Calculated properties

Task: estimate the PET-MAD-S 1.6 (machine-learned potential) result for the (11-20) surface plane of CdHgTe2 (cadmium mercury telluride) in P3m1 (9.2 Å film).
Answer: surface energy 0.21 J/m2